Co5Ge (space group P-3m1), at 10 GPa | MACE-MPA-0 (machine-learned potential) | volume 11 Å³ per atom
ScTiCu4In2 (space group I4mm) | SevenNet-l3i5 (machine-learned potential) | volume 16 Å³ per atom
Ag2Al3Co (space group P4/mmm, tetragonal) | PBEsol | volume 14 Å³ per atom
SSeU (space group Pnma, orthorhombic) | PBEsol | volume 20 Å³ per atom